Calculated properties

Ru-substituted 2H-MoS2 (P63/mmc, 4.17% of Mo replaced, N_Ru = 7.7×10²⁰ cm⁻³), bulk vdW solid, neutral dopant array, undoped-host lattice parameters from r2SCAN+rVV10, site point group mm2, SOC off / HSE06 on r2SCAN+rVV10 geometries (remark: not checked against measurements; another form is close in energy, and other methods may prefer it; the valence band edge is ill-defined) / theoretical mean energy of the second-lowest impurity band in the gap (above the valence band edge) 1.35 eV / theoretical bottom of the second-lowest impurity band in the gap (above the valence band edge) 1.16 eV / theoretical top of the second-lowest impurity band in the gap (above the valence band edge) 1.41 eV / filling of the second-lowest impurity band in the gap 0.0 % / share on Ru of the second-lowest impurity band in the gap 24 % / share on Ru's neighbors of the second-lowest impurity band in the gap 13 %